Simulation summary

formula; space group; system; theory; remark; result
Pt4Ag5; I4/mmm, no. 139; -; optB88-vdW; -; N(E) within ~0.4 eV of E_F 0.688 states/eV per atom
Sc2Pd5Al; Pbam, no. 55; Co-for-Pd substitution (next to 2 Al, 7 Pd and 4 Sc), substituted fraction x = 1/20; r²SCAN; -; N(E) within ~0.4 eV of E_F 0.481 states/eV per atom
AuSnSb2; I-42d, no. 122; -; LDA; -; N(E) within ~0.4 eV of E_F 0.443 states/eV per atom
Fe3Co4NiB4; Cmm2; -; r²SCAN; -; "N(E) within ~0.4 eV of E_F 0.539 states/eV per atom; spin polarisation near the Fermi level -53.42 %; max. atomic spin moment m_s 2.577 Bohr magnetons"
Ru4Ir5; I4/mmm, no. 139; -; HISS; -; N(E) within ~0.4 eV of E_F 0.690 states/eV per atom
rhombohedral nickel carbide; -; -; LDA; -; N(E) within ~0.4 eV of E_F 0.629 states/eV per atom
Ag6GaSn; P4/mmm, no. 123; -; BEEF-vdW; doubtful; N(E) within ~0.4 eV of E_F 0.296 states/eV per atom
V-phase Sc2AlSi2; -; Ge-for-Al substitution, substituted fraction x = 1/6; GGA-PBEsol; -; N(E) within ~0.4 eV of E_F 0.429 states/eV per atom
Hf3Ti2NbO10; Cm, no. 8; -; HSE; -; "N(E) within ~0.4 eV of E_F 0.060 states/eV per atom; spin polarisation near the Fermi level 20.24 %; max. atomic spin moment m_s 1.054 Bohr magnetons"
La2BiS; R-3m, no. 166; -; HSE; -; N(E) within ~0.4 eV of E_F 0.365 states/eV per atom
Pd2AuZn3; P4/mmm, no. 123; Ag-for-Pd substitution, doped with 25% silver; r²SCAN; -; N(E) within ~0.4 eV of E_F 0.293 states/eV per atom
Mo2Se3Te; Pm, no. 6; W-for-Mo substitution (next to 2 Mo, 5 Se and 1 Te), substituted fraction x = 1/8; optB86b-vdW; -; N(E) within ~0.4 eV of E_F 0.306 states/eV per atom
pentacopper silicide; P-62m, no. 189; neutral Si vacancy defect, supercell of 36 atoms; HSE; -; N(E) within ~0.4 eV of E_F 0.233 states/eV per atom
Ba3Pt7Sn2; C2/m, no. 12; neutral Sn vacancy defect, supercell of 36 atoms; r²SCAN; -; N(E) within ~0.4 eV of E_F 0.412 states/eV per atom
Heusler ScPd2In; -; -; GGA-PBEsol; -; N(E) within ~0.4 eV of E_F 0.522 states/eV per atom
Zr6AuSn; Pm-3; In substituting for Sn, 1 in 4; r²SCAN; -; N(E) within ~0.4 eV of E_F 0.817 states/eV per atom